Simulation summary

formula  system  method  remark  result
HCl/AlN(10-10) (6.5 molecules nm⁻² adsorbed on the clean surface)  simulation cell with a 0.93 nm² cross-section parallel to the surface  HSE06//r2SCAN+rVV10  -  E_HOMO of the slab's top half (vs. vacuum level) -7.63 eV; E_CBM − E_vac for the slab's top half -2.73 eV
one Na atom on free-standing monolayer 1H-MoS2 with O in place of both S atoms of one column  -  r2SCAN+rVV10  this method missed its lab check  E_sheet + E_free atom − E_sheet+atom at the most stable site 1.93 eV; ETS − E_free atom for penetration through the sheet 5.29 eV; energy at the most stable site relative to bulk Na -0.79 eV; transition-state energy for passing through the sheet, relative to bulk Na 6.43 eV; energy at the global minimum site vs. adatom on the pristine sheet -0.43 eV; saddle-point energy for permeation through the sheet, relative to an adatom on the pristine sheet 6.79 eV